crystal, system, theory, remark, ¹⁷O NMR quadrupolar coupling parameter C_Q [MHz], EFG tensor asymmetry
a-InGaZnO4 obtained at a quenching rate of 270 K ps⁻¹, "O atom (bonded to 1 In, 1 Ga and 1 Zn; 2.58 Å from the defect) at interstitial H (charge -1; as H on metal; nearest metals Zn at 1.6 Å, In at 2.1 Å, Ga at 2.3 Å, Ga at 2.9 Å and Ga at 3.0 Å)", DFT-r2SCAN, such values missed their lab check; a learned potential made the glass; usually not the lowest form at this charge, 6.26, 0.63